Calculations on cleavage along a (0001) plane doped with Mo at Ru sites in hexagonal Ru (elemental ruthenium) [#194] (3.95 Mo atoms/nm² (1 per 4 primitive surface cells), charge-neutral supercell, cleaved between atomic layers 2.13 Å apart, Mo on the relaxed cleavage surface) with r²SCAN yield a QTAIM atomic charge q(Mo) of 0.70 e, a shortest Mo-Ru interatomic distance of 2.581 Å and a vertical position of Mo with respect to the outermost host atom (positive outward) of -0.01 Å.
Calculations on Hf_Si close to the HfO2–Si(001) interface (2.7 Å into the Si from interface 2, the lower (001) face of Si against HfO2, at a site bonded to 4 Si) with HISS (remark: one site in one model; includes a wider rearrangement of the stack; not converged with the cell's size; its depth differs with its charge) yield an effective U for charge state +1 of 0.38 eV.